First-principles data

Within r²SCAN+D3(BJ)-ATM, a neutral Mo-site vacancy in GaMo6Pt (space group Pm-3, cubic) (pure-element reservoirs, 32-atom supercell) is found to have a formation enthalpy of 3.00 eV. The (110) face of AuBa2P (space group Fm-3m, cubic) (11.0 Å thick) was studied in HSE03, where its calculated VBM–CBM gap equals 0.85 eV. Within r²SCAN+D4, O replacing F in cubic perovskite CsF3Sr (1 out of 21) is found to have a net μ_spin per cell of 1 μ_B and a maximum spin magnetic moment on a single atom of 0.927 μ_B. Cd4MgS6Zn (space group P1, triclinic) was studied in LDA, where its harmonic mean of the directional hole effective masses equals 0.327 m_0. Within PBEsol, a neutral Pd-on-In antisite in Pd2Au3In3 (space group P31m) (24-atom cell, from the pure elements) is found to have a formation enthalpy of 0.58 eV. Within PBEsol, Zn replacing Si in Hf2IrSi2 (space group C2/m, monoclinic) (1 out of 12) is found to have a N(E) within ~0.4 eV of E_F of 0.347 states/eV per atom. Within r²SCAN+D3(BJ), the (110) face of Cu2ZnZr (space group Fm-3m, cubic) (6.5 Å thick) is found to have a surface energy of 2.22 J/m². A neutral In-site vacancy (next to 6 Ag and 2 In) in Ag8In3Sr3 (space group C2/m, monoclinic) (pure-element reservoirs, 28-atom supercell) was studied in PBEsol, where its formation enthalpy equals 1.15 eV. Within r²SCAN, the (100) surface of In3Ga2Te3Se2 (space group I4/mmm) (6.2 Å film) is found to have a surface energy of 0.33 J/m². Within r²SCAN, the (001) face of Pt2Ta (space group Pnma, orthorhombic) (17.0 Å thick) is found to have a surface energy of 2.19 J/m². The (010) face of Ba2O2RuSe2 (space group C2/m, monoclinic) (4.0 Å thick) was studied in HSE06, where its E_vac − E_VBM equals 4.26 eV. Neutral B in an interstitial position in Au14InZn (space group P4/mmm, tetragonal) (32-site supercell) was studied in HSE06, where its N(E) within ~0.4 eV of E_F equals 0.245 states/eV per atom. Within BEEF-vdW, the (001) face of Ag5AuY6 (space group P2/m, monoclinic) (15.2 Å thick) is found to have a N(E) within ~0.2 eV of E_F of 0.882 states/eV per atom. Within SevenNet-l3i5+D3(BJ) (machine-learned potential), ordered InGaTe1.5S1.5 (space group Cm, monoclinic) is found to have a heat of formation of -0.46 eV atom⁻¹. The (001) face of Po2SeTl6 (space group C2/m, monoclinic) (8.2 Å thick) was studied in PET-MAD-S 1.6 (machine-learned potential), where its surface energy equals 0.30 J/m². The (10-10) face of GeNi6Zn2 (space group P-62m, hexagonal) (11.7 Å thick) was studied in r²SCAN+rVV10, where its N(E) within ~0.2 eV of E_F equals 0.788 states/eV per atom. Within HSE06, CaMoO4 (space group P4/nbm, tetragonal) is found to have a heat of formation of -2.54 eV atom⁻¹. Measurements on CaMoO4 (I41/a) find a formation enthalpy of -1541.4 kJ/mol (single crystal, 298 K). Within HSE06, Mg7Al (space group I4/mmm) (remark: doubtful) is found to have a N(E) within ~0.4 eV of E_F of 0.392 states/eV per atom. Se replacing S (site 7 of 10) in HfNbS10Zr3 (space group P3m1, trigonal) (1 out of 30) was studied in r²SCAN+D3(BJ), where its energy of substitution equals 0.51 eV. spinel Al2CdO4 (space group Fd-3m, cubic) was studied in HSE06, where its density ρ equals 5.224 g/cm³, its average nearest-neighbor distance equals 1.962 angstrom, its cell length a equals 8.367 angstrom and its mean Al–neighbor distance (6 nearest neighbors) equals 1.938 angstrom. Within AM05, a sheet of WMo2Se6 is found to have an E_vac − E_CBM of 3.78 eV. Within r²SCAN, AgAsMn2Te4 (space group I-42m, tetragonal) (remark: not the ground state) is found to have a volume of 32.6 Å³ per atom. Sn replacing Al (site 2 of 5) in Al5Ni2Pt2Ru (space group P4mm, tetragonal) (Sn doping level: 20%) was studied in LDA, where its N(E) within ~0.4 eV of E_F equals 0.410 states/eV per atom. Within r²SCAN, Br replacing S (next to 1 Ag and 3 Ni) in AgNi6S8 (space group R-3, rhombohedral) (1 out of 16) is found to have an energy of substitution of 0.23 eV. Within r²SCAN, C4Mo2TaW (space group P3m1, trigonal) is found to have a heat of formation of -0.24 eV atom⁻¹. Within r²SCAN, FeIr2Ti3 (space group P4/mmm, tetragonal) is found to have a N(E) within ~0.2 eV of E_F of 0.654 states/eV per atom. ScWO4 (space group Cmmm) was studied in PET-OMat-S (machine-learned potential) (remark: doubtful: it relaxed to a cell whose proportions differ from the given one's by over 8%), where its lowest zone-center optical phonon frequency (negative if imaginary) equals 101.3 cm-1. Within r²SCAN+rVV10+SOC, the (001) face of Mo5V2 (space group C2/m, monoclinic) (13.6 Å thick) (remark: doubtful: it includes the strain energy of another functional's geometry) is found to have a surface energy of 3.80 J/m². Within r²SCAN+rVV10, Li substituting for Si in epsilon-FeSi (space group P213) (1 in 16) (remark: doubtful: the moment doesn't fit the electron count, so bands are partly filled on this k-mesh) is found to have a net μ_spin per cell of 20.07 μ_B and a maximum spin magnetic moment on a single atom of 1.936 μ_B. The (10-10) face of CuRh3Ti2 (space group P-3m1, trigonal) (11.1 Å thick) was studied in rev-vdW-DF2, where its vacuum work function equals 4.24 eV. The (110) surface of GaTaO4 (space group C2/m) (7.2 Å film) was studied in CHGNet 0.3.0 (machine-learned potential), where its surface energy equals 0.47 J/m². Pd replacing Si in C40 CrSi2 (1 out of 18) was studied in PET-OMat-S (machine-learned potential), where its energy of substitution equals 0.73 eV.